Formula & Symmetry & System & Theory & Input bandgap (HSE06+SOC) [eV] \\
\hline
half-Heusler ZrPdPb & - & temperature: 900, bands: hse06, carriers: holes, doping: 19 & r2SCAN's bands fitted to HSE06's (with spin-orbit coupling) & 0.48 \\
Sn3As3P & I213 & temperature: 900, bands: hse06, carriers: holes, doping: 19 & r2SCAN's bands fitted to HSE06's (with spin-orbit coupling) & 1.16 \\
AgCu3O2 & R-3m & temperature: 600, bands: hse06, carriers: holes, doping: 19 & r2SCAN's bands fitted to HSE06's (with spin-orbit coupling) & 1.82 \\
Cu2ZnSiTe3S & Cm & - & r2SCAN's bands fitted to HSE06's (with spin-orbit coupling) & 1.02 \\